Simulation summary

r²SCAN gives Cl substituting for I in Sr2H2BrI (P4mm) (1 in 8) a lattice parameter a of 4.231 Å, a c-axis lattice parameter of 8.090 Å, an avg. dopant–NN distance (18 neighbors) of 3.769 Å and a relative change in mean atomic volume of -0.770 %.

r²SCAN predicts that B6As5Sb (Pm) has a lattice parameter a of 5.969 Å, a cell length b of 3.437 Å and a c-axis lattice parameter of 8.423 Å.

r²SCAN predicts that a Mg-on-Ag substitution (Mg_Ag) (site 2 of 4) in Ag4Al7 (P1) (1 in 12) has a lattice parameter a of 4.003 Å, a cell length b of 6.453 Å, a c-axis lattice parameter of 7.515 Å, an avg. dopant–NN distance (12 neighbors) of 2.881 Å and a relative change in mean atomic volume of 0.583 %.

r²SCAN predicts that a Ni-on-Zn substitution (Ni_Zn) (next to 4 Ge and 8 Pt) in MgPt4Zn2Ge (P4/mmm) (12.5% Ni) has a lattice parameter a of 4.017 Å, a c-axis lattice parameter of 7.256 Å, an avg. dopant–NN distance (12 neighbors) of 2.689 Å and a relative change in mean atomic volume of -0.699 %.

r²SCAN predicts that a Ti-on-Sc substitution (Ti_Sc) (site 1 of 3) in YSc3Cu4 (P4/mmm) (1 in 12) has a lattice parameter a of 4.636 Å, a c-axis lattice parameter of 6.602 Å, an avg. dopant–NN distance (8 neighbors) of 2.650 Å and a relative change in mean atomic volume of -0.931 %.

r²SCAN predicts that a Pb-on-Si substitution (Pb_Si) (next to 4 Ge) in Sn3Ge8Si3 (P1) (1 in 6) has a lattice parameter a of 4.145 Å, a cell length b of 7.174 Å, a c-axis lattice parameter of 12.48 Å, an avg. dopant–NN distance (4 neighbors) of 2.689 Å and a relative change in mean atomic volume of 2.969 %.

r²SCAN predicts that a Ru-on-Ir substitution (Ru_Ir) in rutile iridium(IV) oxide (1 in 8) has a lattice parameter a of 4.504 Å, a c-axis lattice parameter of 3.170 Å, an avg. dopant–NN distance (6 neighbors) of 1.975 Å and a relative change in mean atomic volume of -0.394 %.

r²SCAN gives PtAg2Cu5 (Cm) a lattice parameter a of 4.674 Å, a cell length b of 2.708 Å, a c-axis lattice parameter of 17.22 Å, a calculated density of 11.14 g/cm3, an average nearest-neighbor distance ⟨d_NN⟩ of 2.592 Å and an average bond length from Pt to its 12 closest atoms of 2.744 Å.

r²SCAN gives a vanadium-on-Ti substitution in Ti2WGe2 (P4/mbm) (1 in 12) a lattice parameter a of 6.631 Å, a c-axis lattice parameter of 3.498 Å, an avg. dopant–NN distance (6 neighbors) of 2.603 Å and a relative change in mean atomic volume of -0.637 %.

r²SCAN predicts that C substituting for O (site 3 of 3) in In2Si2O7 (C2/m) (1 in 28) has a lattice parameter a of 6.654 Å, a cell length b of 8.691 Å, a c-axis lattice parameter of 4.735 Å, a mean dopant–nearest-neighbour distance of 1.801 Å and a relative change in mean atomic volume of 1.183 %.

r²SCAN gives a Si-on-P substitution (Si_P) (8-fold site) in Sr3Cd2P4 (C2/m) (1 in 16) a lattice parameter a of 16.15 Å, a cell length b of 4.344 Å, a c-axis lattice parameter of 6.948 Å, a mean dopant–nearest-neighbour distance of 2.262 Å and a relative change in mean atomic volume of 0.610 %.

r²SCAN gives Au substituting for Ru in TiRuAl5 (P4/mmm) (1 in 4) a lattice parameter a of 4.140 Å, a c-axis lattice parameter of 6.625 Å, an avg. dopant–NN distance (8 neighbors) of 2.569 Å and a relative change in mean atomic volume of 1.268 %.

r²SCAN gives Mg5Sc6Al (Cmmm) a lattice parameter a of 5.026 Å, a cell length b of 15.10 Å and a c-axis lattice parameter of 7.106 Å.

GGA-PBEsol predicts that F substituting for Cl (3-fold site) in Na2Mn3Cl8 (R-3m) (1 in 16) has a lattice parameter a of 7.265 Å, a c-axis lattice parameter of 19.63 Å, an avg. dopant–NN distance (3 neighbors) of 2.187 Å and a relative change in mean atomic volume of -1.403 %.

GGA-PBEsol predicts that Pt5NiCu6 (Immm) has a lattice parameter a of 3.790 Å, a cell length b of 7.192 Å, a c-axis lattice parameter of 11.37 Å, a calculated density of 15.17 g/cm3, an average nearest-neighbor distance ⟨d_NN⟩ of 2.575 Å and a minimum nearest-neighbour distance of 2.540 Å.

r²SCAN predicts that a Cd-on-In substitution (Cd_In) (next to 4 As) in In5As3S3 (Pm) (1 in 15) has a lattice parameter a of 4.150 Å, a cell length b of 12.57 Å, a c-axis lattice parameter of 6.031 Å, an avg. dopant–NN distance (4 neighbors) of 2.614 Å and a relative change in mean atomic volume of -0.096 %.

r²SCAN gives a Ga-on-Al substitution (Ga_Al) in Mg3ZnAl3 (P63/m) (1 in 12) a lattice parameter a of 7.965 Å, a c-axis lattice parameter of 4.686 Å, an avg. dopant–NN distance (12 neighbors) of 2.933 Å and a relative change in mean atomic volume of 0.074 %.

GGA-PBEsol gives CrMn2Ni (Fm-3m) (remark: doubtful) a lattice parameter a of 5.644 Å.

r²SCAN predicts that AuCu3Sn2Bi2 (P3m1) has a lattice parameter a of 4.319 Å and a c-axis lattice parameter of 10.44 Å.

GGA-PBEsol predicts that an As-on-Al substitution (As_Al) in nickel(II) aluminate (I41/amd) (1 in 8) has a lattice parameter a of 5.765 Å, a c-axis lattice parameter of 8.139 Å, an avg. dopant–NN distance (6 neighbors) of 2.071 Å and a relative change in mean atomic volume of 2.950 %.

r²SCAN gives an Al-on-Co substitution (Al_Co) (next to 9 Co and 3 Ni) in Co3Ni2Cu2 (R3m) (16.7% Al) a lattice parameter a of 2.507 Å, a c-axis lattice parameter of 42.83 Å, an avg. dopant–NN distance (12 neighbors) of 2.490 Å and a relative change in mean atomic volume of 2.087 %.

HSE gives zircon-type ZrSiO4 a lattice parameter a of 6.615 Å, a c-axis lattice parameter of 5.972 Å, a calculated density of 4.660 g/cm3, an average nearest-neighbor distance ⟨d_NN⟩ of 1.708 Å and an average bond length from Si to its 4 closest atoms of 1.622 Å. As measured, it has a = 6.61, c = 5.98 Å (zircon) and a density of 4.7 g/cm³ (α).

HSE predicts that Li4BaAs2 (R-3m) has a lattice parameter a of 4.460 Å, a c-axis lattice parameter of 24.99 Å, a calculated density of 3.644 g/cm3, an average nearest-neighbor distance ⟨d_NN⟩ of 2.716 Å and a minimum nearest-neighbour distance of 2.590 Å.

r²SCAN gives a Sb-on-Ti substitution (Sb_Ti) in TiGe3O8 (Pmmm) (1 in 4) a lattice parameter a of 2.899 Å, a cell length b of 6.330 Å, a c-axis lattice parameter of 6.341 Å, an avg. dopant–NN distance (6 neighbors) of 1.956 Å and a relative change in mean atomic volume of 0.923 %.

r²SCAN predicts that Ti2GeN (R-3m) has a lattice parameter a of 3.034 Å and a c-axis lattice parameter of 19.49 Å.

r²SCAN gives RuRh2Pd (P4/mmm) a lattice parameter a of 2.695 Å and a c-axis lattice parameter of 7.685 Å.

r²SCAN predicts that an As-on-Sb substitution (As_Sb) (11-fold site) in Ti2Ru3Sb2 (R3m) (1 in 14) has a lattice parameter a of 4.367 Å, a c-axis lattice parameter of 21.20 Å, an avg. dopant–NN distance (11 neighbors) of 2.834 Å and a relative change in mean atomic volume of -0.693 %.

r²SCAN predicts that NaAgIn2Te4 (I-4) has a lattice parameter a of 6.757 Å and a c-axis lattice parameter of 12.68 Å.

r²SCAN predicts that a Cd-on-Nb substitution (Cd_Nb) in WC-type niobium(III) nitride (1 in 18) has a lattice parameter a of 2.969 Å, a c-axis lattice parameter of 2.872 Å, an avg. dopant–NN distance (6 neighbors) of 2.376 Å and a relative change in mean atomic volume of 0.902 %.

GGA-PBEsol gives La3Cu4Al4 (I-43m) a lattice parameter a of 7.591 Å, a calculated density of 5.913 g/cm3, an average nearest-neighbor distance ⟨d_NN⟩ of 2.576 Å and an average bond length from Al to its 4 closest atoms of 2.516 Å.

r²SCAN predicts that an Ag-on-Au substitution (Ag_Au) in CaLaAuZn (F-43m) (1 in 8) has a lattice parameter a of 7.402 Å, an avg. dopant–NN distance (8 neighbors) of 3.240 Å and a relative change in mean atomic volume of 0.362 %.

r²SCAN+D3(BJ) predicts that an Au-on-Pt substitution (Au_Pt) (site 3 of 3) in Pt3SnSeS7 (Cm) (8.33% Au) has a lattice parameter a of 22.47 Å, a cell length b of 3.607 Å, a c-axis lattice parameter of 6.209 Å, an avg. dopant–NN distance (6 neighbors) of 2.520 Å and a relative change in mean atomic volume of 0.281 %.